DFT results

Crystal & System & Functional & Remark & Result \\
\hline
bare ZrN(100) surface & ordered monolayer of the phosphonic acid C18H39O3P (R-PO(OH)2 → RPO3H* + ½ H2, R = octadecyl), areal density 3.18 nm⁻², 1-molecule supercell & r2SCAN+rVV10 on rev-vdW-DF2 geometries & this kind of calculation missed its lab check; such changes were mostly too negative & coating-induced work function change 0.27 eV \\
adsorbate-free Au(111) surface & ordered monolayer of the alkyne C14H26 (R-C≡CH → RCC* + ½ H2, R = dodecyl), areal density 3.92 nm⁻², 2-molecule supercell & BEEF-vdW on rev-vdW-DF2 geometries & this kind of calculation missed its lab check; such changes were mostly too negative; without the herringbone reconstruction & coating-induced work function change -1.76 eV \\
bare GaN(10$\bar{1}$0) surface & ordered monolayer of the carboxylic acid C13H26O2 (R-COOH → RCOO* + H*, R = dodecyl, H* on a surface anion), areal density 3.04 nm⁻², 1-molecule supercell & r2SCAN+rVV10 on rev-vdW-DF2 geometries & this kind of calculation missed its lab check; such changes were mostly too negative & ΔWF upon coating (vacuum-level offset, band bending not included) -1.25 eV \\
bare CoSi2(111), ending in a Si-Co-Si trilayer & ordered monolayer of the phosphonic acid C8H19O3P (R-PO(OH)2 → RPO3H* + ½ H2, R = octyl), areal density 4.1 nm⁻², 2-molecule supercell & rev-vdW-DF2 & this kind of calculation missed its lab check; such changes were mostly too negative; a packing that reacted further is lower, so the layer may not last; a proton has passed between the heads, so the equation gives their average form; includes a rearrangement of the surface & coating-induced work function change -2.80 eV \\
adsorbate-free Ta(110) surface & ordered monolayer of the sulfonic acid C6H6O3S (R-SO3H → RSO3* + ½ H2, R = phenyl), areal density 4.35 nm⁻², 2-molecule supercell & rev-vdW-DF2 & this kind of calculation missed its lab check; such changes were mostly too negative; its size may be too small, as electrons may leak into the layer & coating-induced work function change -3.09 eV \\
bare rutile TiO2(110) & ordered monolayer of the carboxylic acid C11H5F17O2 (R-COOH → RCOO* + H*, R = 1H,1H,2H,2H-perfluorodecyl, H* on a surface anion), 3.49 molecules per nm², 2 per cell & optB88-vdW on rev-vdW-DF2 geometries & this kind of calculation missed its lab check; sensitive to the slab's thickness; such changes were mostly too negative; protons moved, so the layer isn't quite the equation's product & ΔWF upon coating (vacuum-level offset, band bending not included) 0.22 eV \\
uncovered (110) surface of SnO$_2$ with the rutile structure & ordered monolayer of C6H6O (R-OH → RO* + H*, R = phenyl, H* on a surface anion), areal density 4.66 nm⁻², 2-molecule supercell & r2SCAN+rVV10 on rev-vdW-DF2 geometries & this kind of calculation missed its lab check; sensitive to the slab's thickness; such changes were mostly too negative; may be far off, as the layer closes the slab's gap & ΔWF upon coating (vacuum-level offset, band bending not included) -2.28 eV \\
Si(111), with one OH on each top Si atom & ordered monolayer of the aminosilane C12H29NSi (O-H* + R-SiMe2(NMe2) → O-SiMe2R* + HNMe2, R = octyl), 3.13 molecules per nm², 2 per cell & optB88-vdW on rev-vdW-DF2 geometries & this kind of calculation missed its lab check; such changes were mostly too negative; includes a rearrangement of the surface & ΔWF upon coating (vacuum-level offset, band bending not included) -0.33 eV \\
bare Ru(0001) & ordered monolayer of the carboxylic acid C12H22O2 (R-COOH → RCOO* + ½ H2, R = undec-10-enyl), 4.54 molecules per nm², 2 per cell & optB88-vdW on rev-vdW-DF2 geometries & this kind of calculation missed its lab check; such changes were mostly too negative; noisy by about 0.05 eV & coating-induced work function change -1.39 eV \\
bare tetragonal SrTiO3(001), SrO-ended & ordered monolayer of the alcohol C18H38O (R-OH → RO* + H*, R = octadecyl, H* on a surface anion), areal density 4.95 nm⁻², 3-molecule supercell & r2SCAN+rVV10 on rev-vdW-DF2 geometries & this kind of calculation missed its lab check; such changes were mostly too negative & ΔWF upon coating (vacuum-level offset, band bending not included) 2.01 eV \\
bare NiAl(110) surface & ordered monolayer of the phosphonic acid C11H26NO3P (R-PO(OH)2 → RPO3H* + ½ H2, R = 11-aminoundecyl), areal density 4.33 nm⁻², 1-molecule supercell & rev-vdW-DF2 & this kind of calculation missed its lab check; such changes were mostly too negative & coating-induced work function change -2.87 eV \\
bare Cu(100) & ordered monolayer of the carboxylic acid C13H23F3O2 (R-COOH → RCOO* + ½ H2, R = 12,12,12-trifluorododecyl), 3.16 molecules per nm², 1 per cell & rev-vdW-DF2 & this kind of calculation missed its lab check; such changes were mostly too negative & coating-induced work function change -0.18 eV \\
bare WC(0001), ending in W & ordered monolayer of the thiol C12H26S (R-SH → RS* + ½ H2, R = dodecyl), areal density 4.55 nm⁻², 1-molecule supercell & optB88-vdW on rev-vdW-DF2 geometries & this kind of calculation missed its lab check; such changes were mostly too negative; noisy by about 0.05 eV & coating-induced work function change -2.23 eV \\
adsorbate-free Co(0001) surface & ordered monolayer of the phosphonic acid C18H39O3P (R-PO(OH)2 → RPO3H* + ½ H2, R = octadecyl), areal density 3.81 nm⁻², 1-molecule supercell & rev-vdW-DF2 & this kind of calculation missed its lab check; such changes were mostly too negative & coating-induced work function change -1.50 eV \\
clean (001) surface of monoclinic ZrO$_2$ & ordered monolayer of the thiol C8H18S (R-SH → RS* + H*, R = octyl, H* on a surface anion), areal density 3.73 nm⁻², 1-molecule supercell & optB88-vdW on rev-vdW-DF2 geometries & this kind of calculation missed its lab check; such changes were mostly too negative; the surface may rebuild to a lower form & ΔWF upon coating (vacuum-level offset, band bending not included) -1.06 eV \\
adsorbate-free Al(111) surface & ordered monolayer of the carboxylic acid C13H26O2 (R-COOH → RCOO* + ½ H2, R = dodecyl), areal density 4.15 nm⁻², 2-molecule supercell & rev-vdW-DF2 & this kind of calculation missed its lab check; such changes were mostly too negative; a thicker slab binds a little more weakly & coating-induced work function change -1.57 eV \\
bare AlN(10$\bar{1}$0) surface & ordered monolayer of the carboxylic acid C12H22O2 (R-COOH → RCOO* + H*, R = undec-10-enyl, H* on a surface anion), areal density 2.59 nm⁻², 2-molecule supercell & r2SCAN+rVV10 on rev-vdW-DF2 geometries & this kind of calculation missed its lab check; such changes were mostly too negative & ΔWF upon coating (vacuum-level offset, band bending not included) -1.19 eV \\
bare MgO(100) surface & ordered monolayer of C6H6O (R-OH → RO* + H*, R = phenyl, H* on a surface anion), areal density 3.25 nm⁻², 2-molecule supercell & BEEF-vdW on rev-vdW-DF2 geometries & this kind of calculation missed its lab check; such changes were mostly too negative; protons moved, so the layer isn't quite the equation's product & ΔWF upon coating (vacuum-level offset, band bending not included) 0.65 eV \\
bare hexagonal La$_2$O$_3$(0001) & ordered monolayer of the amine C12H27N (R-NH2 → RNH2*, R = dodecyl), areal density 3.74 nm⁻², 2-molecule supercell & optB88-vdW on rev-vdW-DF2 geometries & this kind of calculation missed its lab check; such changes were mostly too negative & ΔWF upon coating (vacuum-level offset, band bending not included) -1.14 eV \\
bare θ-TaN(0001), ending in Ta & ordered monolayer of the phosphonic acid C10H6F17O3P (R-PO(OH)2 → RPO3H* + ½ H2, R = 1H,1H,2H,2H-perfluorodecyl), 3.36 molecules per nm², 1 per cell & r2SCAN+rVV10 on rev-vdW-DF2 geometries & this kind of calculation missed its lab check; such changes were mostly too negative; a packing that reacted further is lower, so the layer may not last & coating-induced work function change -2.72 eV \\
adsorbate-free Ir(111) surface & ordered monolayer of the thiol C11H22S (R-SH → RS* + ½ H2, R = undec-10-enyl), areal density 3.93 nm⁻², 1-molecule supercell & optB88-vdW on rev-vdW-DF2 geometries & this kind of calculation missed its lab check; such changes were mostly too negative; noisy by about 0.05 eV & coating-induced work function change -1.65 eV \\
adsorbate-free Ni(111) surface & ordered monolayer of the alkyne C14H26 (R-C≡CH → RCC* + ½ H2, R = dodecyl), areal density 3.85 nm⁻², 1-molecule supercell & optB88-vdW on rev-vdW-DF2 geometries & this kind of calculation missed its lab check; such changes were mostly too negative; noisy by about 0.05 eV & coating-induced work function change -1.37 eV \\
bare Rh(111) & ordered monolayer of the phosphonic acid C10H6F17O3P (R-PO(OH)2 → RPO3* + H2, R = 1H,1H,2H,2H-perfluorodecyl), 3.22 molecules per nm², 2 per cell & optB88-vdW on rev-vdW-DF2 geometries & this kind of calculation missed its lab check; such changes were mostly too negative; noisy by about 0.05 eV & coating-induced work function change 1.13 eV \\
diamond(111), with one H on each top C atom & ordered monolayer of the alkene C20H40 (C-H* + R-CH=CH2 → C-CH2CH2R*, R = octadecyl), 5.21 molecules per nm², 2 per cell & optB88-vdW on rev-vdW-DF2 geometries & this kind of calculation missed its lab check; such changes were mostly too negative & ΔWF upon coating (vacuum-level offset, band bending not included) -0.44 eV \\
adsorbate-free Re(0001) surface & ordered monolayer of the amine C12H27N (R-NH2 → RNH2*, R = dodecyl), areal density 3.81 nm⁻², 1-molecule supercell & rev-vdW-DF2 & this kind of calculation missed its lab check; such changes were mostly too negative & coating-induced work function change -2.70 eV \\
bare Ag(111) & ordered monolayer of the carboxylic acid C7HF5O2 (R-COOH → RCOO* + ½ H2, R = pentafluorophenyl), 2.78 molecules per nm², 1 per cell & BEEF-vdW on rev-vdW-DF2 geometries & this kind of calculation missed its lab check; such changes were mostly too negative & coating-induced work function change 0.90 eV \\
bare Nb(110) & ordered monolayer of the thiol C4H10S (R-SH → RS* + ½ H2, R = butyl), 5.21 molecules per nm², 2 per cell & BEEF-vdW on rev-vdW-DF2 geometries & this kind of calculation missed its lab check; such changes were mostly too negative & coating-induced work function change -2.20 eV \\
bare rutile GeO2(110) & ordered monolayer of the amine C12H27N (R-NH2 → RNH2*, R = dodecyl), 4.2 molecules per nm², 3 per cell & optB88-vdW on rev-vdW-DF2 geometries & this kind of calculation missed its lab check; sensitive to the slab's thickness; such changes were mostly too negative; not every molecule is bonded to the surface & ΔWF upon coating (vacuum-level offset, band bending not included) -2.92 eV \\
clean α-Al$_2$O$_3$(1$\bar{1}$02) surface & ordered monolayer of the thiol C12H26S (R-SH → RS* + H*, R = dodecyl, H* on a surface anion), areal density 2.74 nm⁻², 2-molecule supercell & optB88-vdW on rev-vdW-DF2 geometries & this kind of calculation missed its lab check; such changes were mostly too negative & ΔWF upon coating (vacuum-level offset, band bending not included) 0.17 eV \\
adsorbate-free Pt(111) surface & ordered monolayer of the phosphonic acid C8H19O3P (R-PO(OH)2 → RPO3* + H2, R = octyl), areal density 4.28 nm⁻², 2-molecule supercell & BEEF-vdW on rev-vdW-DF2 geometries & this kind of calculation missed its lab check; such changes were mostly too negative & coating-induced work function change -1.35 eV \\
adsorbate-free W(110) surface & ordered monolayer of the carboxylic acid C11H5F17O2 (R-COOH → RCOO* + ½ H2, R = 1H,1H,2H,2H-perfluorodecyl), areal density 3.54 nm⁻², 1-molecule supercell & optB88-vdW on rev-vdW-DF2 geometries & this kind of calculation missed its lab check; such changes were mostly too negative; noisy by about 0.05 eV; a carboxylate has bent over, and binds through its carbon too & coating-induced work function change 0.64 eV \\